Simulation summary

| crystal | space group | theory | remark | ΔEf [eV/atom] |
|---|---|---|---|---|
| BaCa2Pb | Cmcm | SCAN | doubtful: it includes the strain energy of another functional's geometry | -0.52 |